Computed values

Compound  Symmetry  System  Theory  Remark  Result
diffusion of the pair of substitutional Ti and a vacancy on Si sites along the Σ11 (113)[1-10] symmetric tilt grain boundary in fluorite NiSi2  -  -  PBEsol  not checked against measurements  Em along [1-10] 1.95 eV; Em along [33-2] 2.95 eV; migration barrier along the easiest direction, referenced to bulk 0.71 eV; migration barrier in the easiest direction minus the bulk's, plus the segregation energy -0.89 eV
amorphous GeSe  -  one He atom, at one cell's bottleneck, in a ring of 11 Ge and 5 Se atoms, centred 2.15 Å from the nearest atom of the undisturbed glass, closest contact He to Se 2.54 Å, at the transition state  r²SCAN+rVV10  a learned potential made the glass  highest harmonic frequency from the guest-only partial Hessian 510 cm⁻¹; harmonic wavenumber ν̃ of the 2nd highest guest mode in a rigid glass matrix 330 cm⁻¹
*Mo(NH3)Cl5 → *Mo(HCl)(NH2)Cl4 on β-Mo2N(001) (Mo/N termination)  -  -  rev-vdW-DF2  this method puts whole depositions too far uphill  surface reaction energy ΔE, each adsorbate in its own cell 1.45 eV
non-crystalline In-Zn oxide of metal composition In:Zn = 1:5  -  Zn atom (bonded to 4 O; 2.09 Å from the defect) at an O vacancy (charge +2; the missing O was bonded to 4 Zn; nearest metals Zn at 2.1 Å, Zn at 2.4 Å, Zn at 2.5 Å, Zn at 3.1 Å and Zn at 3.2 Å)  r2SCAN  not checked against measurements; a learned potential made the glass; includes a lasting rearrangement of the glass; without the cell's charged background, about 0.2 eV higher per unit of positive charge; with the core hole its sign may differ  initial-state Zn 1s binding energy relative to the average for zinc in the defect-free film 0.48 eV; initial-state chemical shift of the Zn 1s XPS binding energy from the same atom's defect-free value 0.52 eV
BN  No. 216  gallium on the boron site at the undissociated screw dislocation, Burgers vector 1/2⟨110⟩, line along ⟨110⟩, lowest core structure found, one defect per 10.2 Å of line  HSE06 on r²SCAN geometries  the same calculation in r2SCAN missed its lab check in Si  binding energy to the dislocation (positive = attractive) at a Fermi level 1.71 eV above the VBM 1.08 eV; binding energy to the dislocation (positive = attractive) at a Fermi level 4.51 eV above the VBM 1.34 eV
orthorhombic (Pca2_1) Hf0.5Zr0.5O2(001) ferroelectric capacitor with Ti-terminated TiN(111) electrodes at zero bias  -  8 cation planes thick, ordered alloy, rock-salt TiN strained to fit the film, abrupt single-domain model, polarization counted from cubic fluorite, with Nb in place of the metal of the electrode's first plane at its top interface, polarized away from the top interface, at the interface that the polarization points toward  r²SCAN+rVV10  not checked against measurements; the film became distorted at an interface; the film reconstructed here  N_contacts/A for Zr(film)–Ti(electrode) 13.9 per nm²; d_min(Zr_film–Ti_electrode) 2.89 Å; mean interfacial bond length between film Zr and electrode Ti 3.37 Å
alpha-Al2O3  No. 167  substitutional Cl impurity at the O site paired with a substitutional Zr impurity at the Al site, charge +1, spin 1/2, about C1 symmetry, nucleus: Al with 6 O at 1.80 to 1.99 Å, 3.18 Å from the atom with the most spin  r²SCAN on HSE06 geometries  the isotropic part lacks core polarization  ²⁷Al isotropic hyperfine coupling constant 14.8 MHz; b(²⁷Al) = (A∥ − A_iso)/2 0.79 MHz
the aqueous reaction HF + Zn(OH)(TeH)(H2O)2 → ZnF(OH)(H2O)2 + TeH2  -  undissociated molecules at 1 mol/L in pure water, no explicit solvent  ωB97M-V/C-PCM//B3LYP-D4  checked against only a few measurements  Gibbs free energy of reaction at 25 °C 23.8 kJ/mol